Formula & Space group & Case & Functional & Result \\
\hline
Ba$_2$MgAg$_3$Sn$_4$ & P$\bar{4}$m2 & neutral N interstitial ($\mathrm{N_{i}}$), supercell size: 30 atoms, reference: pure elements & PBEsol & defect formation energy 0.8 eV \\
AuCu$_4$Sn & F$\bar{4}$3m & - & HSE06 & density of states within about 0.4 eV of the Fermi energy 0.323 states/eV per atom \\
(110)-oriented L21 TiCo$_2$Si surface & - & 4.0 Å slab & r2SCAN & density of states within about 0.2 eV of the Fermi energy 0.653 states/eV per atom; spin polarisation of the electronic states near the Fermi level 13.26 %; largest local spin magnetic moment μ$_{spin}$ 0.795 μ_B \\
V8Ir & I4/mmm & (100) surface, 17.8 Å film & r2SCAN & density of states within about 0.2 eV of the Fermi energy 1.081 states/eV per atom \\
Au$_5$AgZn$_4$ & P4/mmm & - & N12 & density of states within about 0.2 eV of the Fermi energy 0.251 states/eV per atom \\
YFe$_2$Ge$_2$ & I4/mmm & substitutional As on the Ge site ($\mathrm{As_{Ge}}$), 10% As doping & r2SCAN & density of states within about 0.4 eV of the Fermi energy 0.709 states/eV per atom; spin polarisation of the electronic states near the Fermi level -40.09 %; largest local spin magnetic moment μ$_{spin}$ 2.368 μ_B \\
(11$\bar{2}$0)-oriented SrCaNi$_3$ surface & P3m1 & 4.0 Å slab & r2SCAN & density of states within about 0.2 eV of the Fermi energy 1.128 states/eV per atom \\
In$_5$AlN$_3$As$_3$ & Cm & neutral N vacancy ($\mathrm{V_{N}}$) (site 2 of 3), calculated in a cell of 36 atoms & HSE06 & density of states within about 0.4 eV of the Fermi energy 0.091 states/eV per atom \\
Fe2CoPt3 & - & (010) film, about 11 Å thick ({110} on the underlying tetragonal axes), with Cu for the outermost Fe & PBEsol & density of states within about 0.2 eV of the Fermi energy 0.876 states/eV per atom; spin polarisation of the electronic states near the Fermi level -54.30 %; largest local spin magnetic moment μ$_{spin}$ 3.074 μ_B \\
HfZrTaTe$_6$ & Cm & - & rVV10 & formation enthalpy -0.6 eV atom⁻¹ \\
Y$_2$Au$_2$Sn & P4$_2$/mnm & - & HSE06 & theoretical bandgap energy 0.0 eV \\
LaAlTa$_2$O$_8$ & Cm & neutral Al-on-Ta antisite defect ($\mathrm{Al_{Ta}}$) (site 2 of 2), calculated in a cell of 24 atoms & HISS & theoretical largest gap near E$_F$ 3.015 eV; theoretical ε(lowest unoccupied) − ε(highest occupied) 2.454 eV \\